{"compound": "LaIrAs", "space_group": "I41md", "system": "-1.5% [100] uniaxial strain", "method": "r2SCAN", "c-axis length [Å]": 15.02, "calculated density [g/cm^3]": 10.19, "average nearest-neighbor distance [Å]": 2.707, "shortest bond length from La to its first coordination sphere [Å]": 3.200, "d_max from La to its first coordination shell [Å]": 3.335, "mean lateral strain ε_lat [%]": 0.535}
{"compound": "SrSb2", "space_group": "P21/m", "method": "HSE06", "calculated E_g [eV]": 0.00}